DFT results

Within PBEsol, tetragonal ordered Mg0.5Cd0.5Se in I-42d is found to have a static dielectric constant of 8.7.
Within PBEsol, trigonal ordered AlP0.5As0.5 in P3m1 ([1-100]–[0001] shear strain: +2.4%) is found to have a static dielectric constant of 11.1.
hexagonal Al5C3N in P6_3/mmc (uniaxial [0001] strain of +2%, laterally clamped) was studied in PBEsol, where its static dielectric constant equals 21.3.
InAlN2 in R3m was studied in PBEsol (remark: doubtful), where its static dielectric constant equals 11.2.
Al4PAs2Sb in Pmm2 (+3% biaxial strain in the (001) plane) was studied in PBEsol (remark: doubtful), where its static dielectric constant equals 12.6.
Within PBE, trirutile magnesium antimonate ((001)-plane biaxial strain: -1.5%) (remark: doubtful) is found to have a static dielectric constant of 10.9.
monoclinic HfSnO4 (hafnium tin oxide) in P2_1/c (uniaxial [001] strain of +1%) was studied in PBEsol, where its static dielectric constant equals 18.6.
rhombohedral NaPF6 (sodium hexafluorophosphate) in R-3 was studied in PBEsol, where its static dielectric constant equals 3.6.
When ZnTe (F-43m) is measured, the static permittivity is 10.1 (300 K). Within PBE, zinc-blende ZnTe (remark: doubtful) is found to have a static dielectric constant of 12.1.
Within PBEsol, GaAl2N3 in P3m1 (+3% uniaxial strain along [0001]) is found to have a static dielectric constant of 9.3.
As measured, unstrained ZnO (hexagonal, P63mc) has a static permittivity of 8.2. Within PBEsol, B3 zinc oxide ((110)-plane biaxial strain: -1.5%) (remark: doubtful) is found to have a static dielectric constant of 11.1.
Within PBEsol, GaAl2As3 in Imm2 (at 1.5 GPa) is found to have a static dielectric constant of 12.5.